DFT results

crystal  symmetry  functional  states at the Fermi level [per eV per atom]
AlSc₂Y₆  P4₂/mnm  DFT-r2SCAN  1.00
RuO₂  Pbcn  DFT-r2SCAN  0.21
Al₇Ir₅Y₆  P6₃/mcm  DFT-r2SCAN  0.46
Au₃Sb₂  Ibam  DFT-r2SCAN  0.41